{"compound": "Cd₄PbS₃Se₂", "space_group": "R3m", "method": "DFT-HSE06", "theoretical bandgap [eV]": 1.6}
{"compound": "Cd₂PbS₃", "space_group": "P3̄m1", "method": "B3PW91", "theoretical minimum direct energy gap [eV]": 2.301}